Simulation summary

crystal, space group, case, functional, remark, result
4H-silicon carbide, -, "substitutional P on the C site complexed with substitutional Cl on the C site, 4H polytype, charge -1, spin 1/2, on the hexagonal site of C and the quasi-cubic site of C, about C1 symmetry, nucleus: C with 4 Si at 1.83 to 1.89 Å, 1.83 Å from the atom with the most spin", r²SCAN on HSE06 geometries, probably depends on the cell's size; in a test radical the isotropic part was over 25% off the all-electron value, ¹³C isotropic hyperfine parameter a_iso 32.7 MHz; ¹³C anisotropic hyperfine parameter b (A∥ = a + 2b) 1.97 MHz
hydrogen interstitial (H_i) in amorphous In-W oxide with In:W = 5:1, -, "charge -1, H bonded to an O whose In neighbours lie at 2.26, 2.28, 2.39 Å, next O at 2.0 Å from the H", r2SCAN, a learned potential made the glass; this method's wavenumbers just missed their lab check, O-H stretching frequency in the harmonic approximation 3420 1/cm; O–H bond length 0.983 angstrom; net Bader charge of H 0.59 e
clean AlN(10-10), -, "W atom (in C10H24N3W; bonded to 3 N, and to 3 N and Al of the surface) of reacted W(NtBu)2(NMe2)2 (split into C10H24N3W (on Al and N) and C2H6N (on Al)), θ = 0.59 nm⁻²", HSE06 ΔSCF on r²SCAN+rVV10 geometries, "not checked against measurements; other products may be lower; less sure, as electrons probably drifted into a level that the hole pulls down; less sure for a transition metal in a compound", core-level W 4f7/2 binding-energy shift (relative to W bonded to 4 N in gaseous W(NtBu)2(NMe2)2) 0.84 eV
initially clean Ge(100)-p(2×2) (asymmetric dimers) with 3.1 HF/nm² added, -, "recoil ejection of F from the surface, outermost F coordinated to 1 Ge of the surface, one run after a 5.242 eV kick straight out along the normal, lateral cell area 1.28 nm², 0 K", r²SCAN molecular dynamics, -, upward displacement of the F atom at 7.74 fs 0.53 angstrom; upward displacement of the F atom at 16.64 fs 1.04 angstrom; upward displacement of the F atom at 27.14 fs 1.51 angstrom; upward displacement of the F atom at 40.64 fs 2.01 angstrom; upward displacement of the F atom at 57.14 fs 2.52 angstrom
indium phosphide (InP), F-43m, "Fe_In at the P core of the 30° Shockley partial dislocation, Burgers vector 1/6⟨112⟩, line along ⟨110⟩, glide plane (111), core structure: glide set, with its core atoms paired along the line, one defect per 16.7 Å of line", HSE06 on r²SCAN geometries, "the same calculation in r2SCAN missed its lab check in Si; includes the potential of a charged line, which depends on the cell", "Eb to the dislocation (Eb > 0 attractive), EF − E_VBM = 0.55 eV 0.30 eV; Eb to the dislocation (Eb > 0 attractive), EF − E_VBM = 1.29 eV 0.36 eV"
gaseous YH(tBu)2, -, name: bis(tert-butyl)hydridoyttrium, binary-encounter-Bethe (BEB) theory on Hartree-Fock orbitals with an ωB97M-V threshold, not checked against measurements, electron-impact total ionization cross section (TICS) at 8 eV 0.184 Å²; electron-impact total ionization cross section (TICS) at 10 eV 1.21 Å²; electron-impact total ionization cross section (TICS) at 12 eV 2.55 Å²; electron-impact total ionization cross section (TICS) at 15 eV 5.04 Å²; electron-impact total ionization cross section (TICS) at 20 eV 10.9 Å²; electron-impact total ionization cross section (TICS) at 30 eV 19.1 Å²
niobium nitride (NbN), P-6m2, "solute Cr atoms, element-rich limits at μi = μi(pure element) or where a vacancy formation energy reaches zero, other compounds neglected", optB86b-vdW on r²SCAN geometries, the same calculation in r2SCAN missed its lab check, "equilibrium activation energy Q for diffusion via Nb vacancies in the Nb-rich limit, measured from its lowest-energy site 6.59 eV; Q (V_Nb mechanism, equilibrium, N-rich, from the most stable site) 3.92 eV"
bare Mo(110) slab, -, "Se atom (bonded to 2 H, and to 2 Mo of the surface) of intact adsorbed H2Se, θ = 0.89 nm⁻²", RPBE ΔSCF on r²SCAN+rVV10 geometries, "its lab check passed, but had no case like this; its calibration, in a metal, may not carry over; at best metastable, as a reacted form is lower", Se 3d5/2 core-level binding energy relative to EF (calibrated against one experimental peak) 56.00 eV
α-Al2O3, R-3c, "La on Al's site next to a vacancy of O, net spin 0 μB at charge 0 and 1 μB at charge -1", DD-r²SCAN, such values missed their lab check, emission FWHM at 0 K for hole capture in charge state -1 0.65 eV
elementary step cyclo[CH2CH2CH2CH2CH]* → cyclo[CH2CH2CH2CHCH]* + H* on C54-type TiSi2(131) with mixed Si/Ti termination (lattice setting a < b < c), -, -, optB88-vdW//rev-vdW-DF2, the same calculation in rev-vdW-DF2 missed its lab check, Ea from the adsorbed reactant 0.67 eV
tungsten trioxide (WO3), P21/c, Ru interstitial, r²SCAN with HSE06 band edges, a lower state may be missing; a further charge may be stable, q_max (stable charge states) 6 e; lowest stable charge state q 1 e
"Si0.5Ge0.5(100)-(2×1), with one H on each dimer atom, after adsorbing 13.1 O per nm²", -, "removal of one surface atom as GeO(g), 1.23 nm² cell", RPBE//r²SCAN+rVV10, "not checked against measurements; a rebuilt layer, which a real surface needn't reach; an upper bound; one random arrangement of the alloy", "ΔE_removal at the most favorable site found, with any ligands drawn from the surface 2.43 eV"
F-terminated bixbyite In2O3(111) (3.4 F nm⁻²), -, "ligand transfer F* + Zn(CH3)2 → CH3* + ZnF(CH3), which hands CH3 to a top In atom (originally bonded to 3 O and 3 F), surface area of 1.78 nm² per cell", transition-state theory on ωB97M-V//r²SCAN+rVV10, r2SCAN+rVV10 missed its lab check on barriers; a higher saddle may lie on the way; the barrier may be largely the molecule's release from another site; the products lie above the transition state, "log10 of the rate of passing over the activation barrier in s⁻¹ per available site, gas reactant at 1 Torr, 150 °C -2.6; log10 of the rate of passing over the activation barrier in s⁻¹ per available site, gas reactant at 1 Torr, 250 °C -1.9; log10 of the rate of passing over the activation barrier in s⁻¹ per available site, gas reactant at 1 Torr, 350 °C -1.4"
amorphous InGaZnO_x (In/Ga/Zn molar ratio 1/1/4), -, "Zn atom (bonded to 3 O and 1 H; to 4 O without the defect; 1.66 Å from the defect) at an O vacancy holding one H (charge +1; as H on metal; the missing O was bonded to 1 In and 2 Zn; nearest metals Zn at 1.7 Å, Zn at 1.7 Å, Zn at 2.8 Å, In at 3.0 Å and In at 3.3 Å)", HSE06 on r²SCAN geometries, "such values missed their lab check; a learned potential made the glass; includes a lasting rearrangement of the glass; the sign means little, as η is near 1", zinc-67 quadrupolar coupling C_Q -12.5 MHz
an extra Ru atom in amorphous SrTiO3, -, "charge +1, Fermi level at mid-gap, mean over cells' lowest sites", HSE06 on r²SCAN geometries, not checked against measurements; a learned potential made the glass, insertion energy relative to an isolated Ru atom -3.77 eV
[Ag(C2H7NO)2]⁺ cation in water, -, "T-shaped, singlet, ligand bound by 1 alcohol OH and 2 amine N, protonated at alcohol O and coordinated alcohol O; ligand, in any protonation state: ethanolamine", B3LYP-D4/C-PCM with 12 explicit outer waters, -, average Ag–N(amine) bond length 2.147 angstrom; average Ag–alcohol OH distance 2.882 angstrom; no. of H-bonds donated to outer H₂O 5; number of H-bonds accepted by the solute from the outer waters 3
gallium antimonide (GaSb), F-43m, "sheared along [11-2] on (111) with all other stress components relaxed to a constant 2 GPa hydrostatic tension, stress and strain in excess of their hydrostatic values", r2SCAN, -, strain along the plane normal under 21% shear 0.4 %; strain along the plane normal under 24.5% shear 0.3 %; strain along the plane normal under 28% shear 0.1 %; strain along the plane normal under 31.5% shear -0.2 %; strain along the plane normal under 35% shear -0.5 %; strain along the plane normal under 38.5% shear -1.0 %
gas-phase abstraction reaction of SiH(CH3)3 with CH3 to give Si(CH3)3 and CH4, -, -, transition-state theory with Eckart tunneling on CCSD(T)//ωB97X-D3(BJ), this method's rates of abstraction were about tenfold off measurements, common logarithm of the high-pressure limiting rate coefficient in cm³ molecule⁻¹ s⁻¹ at 100 °C -18.0; common logarithm of the high-pressure limiting rate coefficient in cm³ molecule⁻¹ s⁻¹ at 200 °C -16.9; common logarithm of the high-pressure limiting rate coefficient in cm³ molecule⁻¹ s⁻¹ at 300 °C -16.1; common logarithm of the high-pressure limiting rate coefficient in cm³ molecule⁻¹ s⁻¹ at 400 °C -15.6
the second transition state in the aqueous cleavage of the Ga-As bond of Ga(OH)2(H2O)-AsH2 (a cluster model of GaAs) by acetic acid, -, "3 further explicit waters, etchant at 1 mol/L, a path on which the metal first binds the new group; at this point: H transfer", B3LYP-D4/C-PCM, -, interatomic distance r(Ga-As) for the bond to the departing group 2.434 angstrom; magnitude of the imaginary frequency ν‡ 955 1/cm
amorphous oxide of Ga and Zn in the atomic ratio 1:5, -, "O atom (bonded to 1 Ga and 3 Zn at 1.86 to 2.20 Å), melt-quench model no. 5, without defects", r2SCAN, such values missed their lab check; a learned potential made the glass, NQCC C_Q for ¹⁷O -2.55 MHz; asymmetry ηQ of the quadrupole coupling tensor 0.75
amorphous oxide of In and Zn in the atomic ratio 2:1, -, "O atom (bonded to 3 In and 1 Zn; 2.91 Å from the defect) at an O vacancy holding two H (charge 0; as two H on metals; the missing O was bonded to 4 In; nearest metals In at 1.7 Å, In at 2.4 Å, In at 2.4 Å, In at 2.8 Å and Zn at 3.7 Å)", r2SCAN, not checked against measurements; a learned potential made the glass; includes a lasting rearrangement of the glass; with the core hole its sign may differ, initial-state O 1s core-level binding energy shift relative to the O average in the defect-free film -0.04 eV; initial-state ΔBE(O 1s) vs. the same atom without the defect 0.26 eV
a shorted capacitor of wurtzite ZnO (0001) between Ti-ended TiN(111) electrodes, -, "8 cation planes thick, rock-salt TiN strained to fit the film, single domain", r²SCAN+rVV10, not checked against measurements, minimum principal strain of the electrode matched to the film (tensile positive) -4.7 %; upper principal value of the electrode's lattice-mismatch strain when fitted to the film (positive if stretched) -4.7 %
divanadium nitride (V2N), P-31m, "F interstitial, energetically preferred site, F with 6 V and 8 N neighbors", r2SCAN, -, lowest of the three local vibrational mode energies of F (host atoms fixed) 27 meV; intermediate ħω of the three localized F modes in a rigid host lattice 27 meV; energy of the highest of the three local vibrational modes of F in a frozen host lattice 52 meV
gas-phase abstraction Ni(EtCp)2 + OH → Ni(cyclo[C(CH2CH2)CHCHCHCH])(EtCp) + H2O, -, -, PW6B95-D3(BJ)//ωB97X-D3(BJ), the same calculation in ωB97M-V missed its lab check on transition metals' reaction enthalpies, molar reaction enthalpy ΔrH at T = 298 K -67.3 kJ/mol